lone cobalt atom on copper (111) carrying 25% of a monolayer of sulfur / RPBE (remark: not checked against measurements; the added element's arrangement is assumed) / hopping diffusion barrier in the easiest direction 0.597 eV